crystal & system & theory & remark & result \\
\hline
Mo(N(CH3)2)2 adsorbate on the Si-terminated Mo3Si(110) slab & - & rev-vdW-DF2 & - & Bader charge on the adsorbate (net) -0.74 e; ΔWF on adsorption, 1.35 nm² per adsorbate -1.06 eV; highest harmonic wavenumber of the adsorbate 3001 cm⁻¹ \\
CF3 adsorbed on the clean, buckled-dimer Si(100)-p(2×2) surface & coverage 0.85 per nm², intact & r2SCAN+rVV10 & at best metastable, as a reacted form is lower in r2SCAN+rVV10 & Bader charge on the adsorbate (net, positive for electron loss) -0.77 e; change in vacuum level on adsorption 0.27 eV; absolute Hirshfeld spin moment of the adsorbate 0.00 μB \\
PH2(tBu) adsorbed on hydroxylated α-Al2O3(0001), with 15.3 bridging OH per nm² & coverage 0.73 per nm², intact & r2SCAN+rVV10 & - & Bader charge on the adsorbate (net, positive for electron loss) 0.03 e; change in vacuum level on adsorption -0.20 eV \\
benzotriazole adsorbed on α-quartz SiO2(0001) with 9.7 geminal silanols per nm² & coverage 0.70 per nm², intact & r2SCAN+rVV10 & - & Bader charge on the adsorbate (net, positive for electron loss) 0.08 e; change in vacuum level on adsorption -0.77 eV \\